{"compound": "H2S/Ge(110):H, with each top-layer Ge bonded to a single H", "system": "molecularly adsorbed at 0.74 per nm²", "method": "r2SCAN+rVV10", "d_min(S_ads···H_surf), nonbonded [angstrom]": 2.96, "maximum change in S–H bond length upon adsorption [angstrom]": 0.001}
{"compound": "PhSH adsorbed on diamond(100)-(2×1), with one H on each dimer atom", "system": "coverage 0.99 per nm², intact", "method": "r2SCAN+rVV10", "d_min(S_ads···H_surf), nonbonded [angstrom]": 2.88}